With r²SCAN+rVV10, we obtain for O1-NiO₂ (P3̄m1, No. 164) ([11̄00] axis strained uniaxially by +0.8%) a total energy per atom referenced to zero strain of 0.616 meV/atom and an axial stress under uniaxial loading (tensile positive) of 2.791 GPa. Calculations on AgCuS (Cmcm, No. 63) ((001) in-plane biaxial strain of -2%) with SevenNet-0 (machine-learned potential) yield a total energy per atom referenced to zero strain of 6.539 meV/atom and an average in-plane stress (σxx + σyy)/2 (tensile > 0) of -2.820 GPa. Calculations on Hg₃Zn₂Se₅ (Cm, No. 8) ([100] axis strained uniaxially by +1%) with DFT (r2SCAN) yield a total energy per atom referenced to zero strain of 0.552 meV/atom and an axial stress under uniaxial loading (tensile positive) of 0.685 GPa. Calculations on wurtzite InAs (P6₃mc, No. 186) (+3% uniaxial deformation along [0001], cell otherwise fixed) with DFT-PBEsol yield a total energy per atom referenced to zero strain of 7.675 meV/atom and an axial stress under uniaxial loading (tensile positive) of 3.118 GPa. With DFT (r2SCAN), we obtain for W₃CrO₁₂ (Cm, No. 8) (+3% biaxial strain in (001), no Poisson relaxation) (remark: doubtful) a total energy per atom referenced to zero strain of 17.75 meV/atom. With r²SCAN+rVV10, we obtain for Ge₆SnSe₈ (R3̄, No. 148) (+1.2% shear deformation between [11̄00] and [0001]) a total energy per atom referenced to zero strain of 0.070 meV/atom and a tangential stress of 0.074 GPa. Calculations on CdZnS₂ (P4̄m2, No. 115) (+1.6% biaxial strain in (110), no Poisson relaxation) with PET-OMat-S (machine-learned potential) yield a total energy per atom referenced to zero strain of 4.642 meV/atom and an average in-plane stress (σxx + σyy)/2 (tensile > 0) of 1.961 GPa. Calculations on ZnS (P3m1, No. 156) ((101̄0) in-plane biaxial strain of +2%) with Stillinger-Weber (force field) yield a total energy per atom referenced to zero strain of 4.442 meV/atom and an average in-plane stress (σxx + σyy)/2 (tensile > 0) of 1.796 GPa.